r2SCAN+D3(BJ) predicts that an ultrathin sheet of β-InSe (2L) (remark: without LO-TO splitting) has a highest zone-center phonon of 229 cm-1.

DFT (r2SCAN) gives tetragonal NbO$_4$V (space group I4$_1$md) a lattice constant a of 6.625 Å and a lattice constant c of 6.021 Å.

DFT (r2SCAN) predicts that magnesium at the indium position in trigonal AlInPSb (space group P3m1) (x_Mg = 25%) has a density of states within about 0.4 eV of the Fermi level of 0.134 states/eV per atom.

DFT (PBEsol) gives tetragonal NbO$_4$W (space group P$\bar{4}$2$_1$m) a volume of 11.3 Å³/atom.